Calculated properties

1. MnFePt6 (space group P4/mmm), biaxially strained by +1.6% in the (100) plane, cell otherwise fixed: SCAN net magnetization 1.17 Bohr magnetons per atom
2. HfZr2SiO8 (space group C2/m), under uniaxial strain of -1% in the [100] direction: MS2 (remark: doubtful) conduction-band effective mass 0.70 m0
3. Au2CuInSn4 (space group P2/m): r2SCAN+D3(BJ) calculated electronic band gap 0.00 eV
4. ZrGeO4 (space group P-4m2): DFT-LDA calculated electronic band gap 1.15 eV